{"formula": "gamma-diindium trisulfide", "case": "fixed Y2S3 cell", "xc": "r2SCAN meta-GGA", "remark": "doubtful", "average DOS within approximately ±0.2 eV of the Fermi level [states/eV per atom]": 0.139}
{"formula": "Ti3Zn2Ga", "sg": "Cmmm", "xc": "WC", "average DOS within approximately ±0.2 eV of the Fermi level [states/eV per atom]": 0.938}